DFT results

Crystal	Case	Functional	Remark	Result
otherwise H-terminated Si(001)-(2×1)	reaction SiF4(g) → SiF3* + F* (dissociative adsorption) at the two atoms of one dimer (bare Si and bare Si), lateral cell size 2.36 nm²	transition-state theory on rev-vdW-DF2//r²SCAN+rVV10	r2SCAN+rVV10 missed its lab check on barriers	log10 reaction rate (s⁻¹ per free site, from the gas, 1 Torr, 400 °C) 1.5; log10 reaction rate (s⁻¹ per free site, from the gas, 1 Torr, 600 °C) 1.7; log10 reaction rate (s⁻¹ per free site, from the gas, 1 Torr, 800 °C) 1.9; log10 reaction rate (s⁻¹ per free site, from the gas, 1 Torr, 1000 °C) 2.1; common logarithm of the rate coefficient in s⁻¹ for reaction from the adsorbed state at T = 400 °C 10.0; common logarithm of the rate coefficient in s⁻¹ for reaction from the adsorbed state at T = 600 °C 10.4
H-terminated Si0.5Ge0.5(100)-(2×1) with one H per dimer atom	etch step (*Si)2(*SiH)Ge(OH) + H2O(g) → (*Si)(*SiH)Ge(OH)2 + *SiH (H2O breaking the Ge-Si back bond), Ge site with initial bond lengths Ge-O 1.81 Å and Ge-Si 2.40, 2.42, 2.46 Å, breaking the 2.42 Å bond, 1.22 nm² cell	transition-state theory on rev-vdW-DF2//r²SCAN+rVV10	r2SCAN+rVV10 missed its lab check on barriers; one random arrangement of the alloy	log10 reaction rate (s⁻¹ per free site, from gas, 1 Torr, 25 °C) -18.3; log10 reaction rate (s⁻¹ per free site, from gas, 1 Torr, 250 °C) -9.7; log10 reaction rate (s⁻¹ per free site, from gas, 1 Torr, 600 °C) -5.0; common logarithm of the rate coefficient in s⁻¹ for crossing the barrier from the adsorbed state at 25 °C -15.4; common logarithm of the rate coefficient in s⁻¹ for crossing the barrier from the adsorbed state at 250 °C -4.0; common logarithm of the rate coefficient in s⁻¹ for crossing the barrier from the adsorbed state at 600 °C 2.0
bare 4H-SiC(11-20)	etch step CH3F(g) → CH3 (on 1 Si) + F (on 1 Si) (CH3F breaking its C-F bond), A = 1.07 nm² per surface cell	transition-state theory on HSE06-D3(BJ)//r²SCAN+rVV10	not checked against measurements; a lower path may exist; a spin crossing wasn't calculated	log10 of the rate per empty site in s⁻¹ for gas-phase reactant at 1 Torr crossing the barrier at 250 °C 1.0; log10 of the rate per empty site in s⁻¹ for gas-phase reactant at 1 Torr crossing the barrier at 600 °C 2.0; log10 of the unimolecular rate constant in s⁻¹ at 25 °C, adsorbed state to transition state -0.9; log10 of the unimolecular rate constant in s⁻¹ at 250 °C, adsorbed state to transition state 5.4; log10 of the unimolecular rate constant in s⁻¹ at 600 °C, adsorbed state to transition state 8.8
β-Si3N4(0001) bearing 6.0 NH2 groups and 6.0 NH groups per nm²	reaction N-H* + SiH3(NSi2H6) → N-SiH2(NSi2H6)* + H2 (first ligand exchange), lateral cell area of 1.50 nm²	transition-state theory on ωB97M-V//r²SCAN+rVV10	r2SCAN+rVV10 missed its lab check on barriers	base-10 logarithm of the per-site rate (s⁻¹, per free site) of barrier crossing from the gas at 1 Torr and 100 °C -12.5; base-10 logarithm of the per-site rate (s⁻¹, per free site) of barrier crossing from the gas at 1 Torr and 200 °C -10.1; base-10 logarithm of the per-site rate (s⁻¹, per free site) of barrier crossing from the gas at 1 Torr and 300 °C -8.6; base-10 logarithm of the per-site rate (s⁻¹, per free site) of barrier crossing from the gas at 1 Torr and 400 °C -7.4; log10 of the rate coefficient in s⁻¹ for crossing the barrier out of the adsorbed state at 100 °C -7.0; log10 of the rate coefficient in s⁻¹ for crossing the barrier out of the adsorbed state at 200 °C -3.3
monoclinic HfO2(001) after amination, with 3.8 bridging NH2 and 3.8 bridging OH per nm²	etch step *Hf + *OH + HCl(g) → *Hf-Cl + H2O(g) (HCl turning OH into H2O), A = 1.06 nm² per surface cell	transition-state theory on rev-vdW-DF2//r²SCAN+rVV10	not checked against measurements; the products lie above the transition state; the surface is metastable, as it has a lower form	log10 of the rate per empty site in s⁻¹ for gas-phase reactant at 1 Torr crossing the barrier at 25 °C 4.9; log10 of the rate per empty site in s⁻¹ for gas-phase reactant at 1 Torr crossing the barrier at 250 °C 3.8; log10 of the rate per empty site in s⁻¹ for gas-phase reactant at 1 Torr crossing the barrier at 600 °C 3.4; log10 of the unimolecular rate constant in s⁻¹ at 25 °C, adsorbed state to transition state 10.9; log10 of the unimolecular rate constant in s⁻¹ at 250 °C, adsorbed state to transition state 11.3
amorphous SiO2 terminated by -OSi(CH₃)₃ at 2.1 nm⁻² and -OH at 2.1 nm⁻²	etch step (*O)3Si(OSi(CH3)3) + HCl(g) → (*O)2SiCl(OSi(CH3)3) + *OH (HCl breaking the Si-O back bond), initial coordination shell of the reacting Si: 4 O at 1.59, 1.61, 1.65 and 1.65 Å, scissile bond 1.65 Å, supercell area 1.45 nm²	transition-state theory on HSE06-D3(BJ)//r²SCAN+rVV10 with a ωB97M-V cluster correction	r2SCAN+rVV10 missed its lab check on barriers; one patch of a glass that a learned potential made; one site of one small amorphous model	log10 reaction rate (s⁻¹ per free site, from gas, 1 Torr, 25 °C) -21.1; log10 reaction rate (s⁻¹ per free site, from gas, 1 Torr, 250 °C) -11.0; log10 reaction rate (s⁻¹ per free site, from gas, 1 Torr, 600 °C) -5.5; common logarithm of the rate coefficient in s⁻¹ for crossing the barrier from the adsorbed state at 25 °C -16.7; common logarithm of the rate coefficient in s⁻¹ for crossing the barrier from the adsorbed state at 250 °C -4.3; common logarithm of the rate coefficient in s⁻¹ for crossing the barrier from the adsorbed state at 600 °C 2.2
H-terminated Ge(001)-(2×1)	reaction GaCl3(g) + H* → GaCl2* + HCl(g) (exchange with a surface group; the two bonds swap partners) at a surface Ge atom, lateral cell area of 2.56 nm²	transition-state theory on HSE06-D3(BJ)//r²SCAN+rVV10	not checked against measurements; a lower path may exist	base-10 logarithm of the per-site rate (s⁻¹, per free site) of barrier crossing from the gas at 1 Torr and 300 °C 0.3; base-10 logarithm of the per-site rate (s⁻¹, per free site) of barrier crossing from the gas at 1 Torr and 400 °C 0.6; base-10 logarithm of the per-site rate (s⁻¹, per free site) of barrier crossing from the gas at 1 Torr and 500 °C 0.8; log10 of the rate coefficient in s⁻¹ for crossing the barrier out of the adsorbed state at 300 °C 3.5; log10 of the rate coefficient in s⁻¹ for crossing the barrier out of the adsorbed state at 400 °C 5.0; log10 of the rate coefficient in s⁻¹ for crossing the barrier out of the adsorbed state at 500 °C 6.1
clean m-WO3(001)	etch step CH3F(g) → CH3 (on 1 O) + F (on 1 W) (CH3F breaking its C-F bond), A = 1.08 nm² per surface cell	transition-state theory on ωB97M-V//r²SCAN+rVV10	not checked against measurements	log10 of the rate per empty site in s⁻¹ for gas-phase reactant at 1 Torr crossing the barrier at 250 °C -10.8; log10 of the rate per empty site in s⁻¹ for gas-phase reactant at 1 Torr crossing the barrier at 600 °C -5.9; log10 of the unimolecular rate constant in s⁻¹ at 25 °C, adsorbed state to transition state -20.6; log10 of the unimolecular rate constant in s⁻¹ at 250 °C, adsorbed state to transition state -6.8; log10 of the unimolecular rate constant in s⁻¹ at 600 °C, adsorbed state to transition state 0.6